DFT results

| Formula | Symmetry | Functional | Result |
|---|---|---|---|
| Sc2GeTe | R3m | PET-MAD-S 1.6 (machine-learned potential) | elastic stiffness coefficient c44 41.51 GPa; Poisson's ratio from the Hill-averaged bulk and shear moduli 0.246; longitudinal wave velocity of the polycrystalline aggregate 4.706 km/s; polycrystalline transverse sound velocity 2.730 km/s; Debye temperature derived from elastic moduli 314.5 K |
| La2Sr3O5Te | P4/mmm | DFT-PBEsol | elastic stiffness coefficient c44 9.07 GPa; optical transition energy (median) 5.441 eV |
| Sn2LiNaBr6 | R3 | PET-MAD-S 1.6 (machine-learned potential) | elastic stiffness coefficient c44 3.23 GPa; Poisson's ratio from the Hill-averaged bulk and shear moduli 0.265; longitudinal wave velocity of the polycrystalline aggregate 1.667 km/s; polycrystalline transverse sound velocity 0.943 km/s; Debye temperature derived from elastic moduli 97.95 K |
| Cs3SbF6 | R3 | DFT-PBEsol | elastic stiffness coefficient c44 7.16 GPa; largest normal-mode wavenumber at the simulation cell's Brillouin-zone center 444.0 cm-1; Poisson's ratio from the Hill-averaged bulk and shear moduli 0.354; longitudinal wave velocity of the polycrystalline aggregate 2.529 km/s; polycrystalline transverse sound velocity 1.202 km/s; Debye temperature derived from elastic moduli 140.8 K |